Simulation summary

Formula, System, Method, Remark, "Core-level C 1s binding energy (from the vacuum level of the adsorbate-free surface, calibrated to one measured line) [eV]"
a-SiO2 functionalized with OH at 4.1 groups/nm², "C atom (in a molecule with no bond to the surface; bonded to 3 H and N; one of 8 alike) of intact adsorbed Mo(NMe2)4, coverage 0.69 per nm²", r2SCAN ΔSCF on r2SCAN+rVV10 geometries, "its lab check passed, but had no case like this; one small patch, and a learned potential made the glass; the surface is metastable, as it has a lower form; at best metastable, as a reacted form is lower", 290.87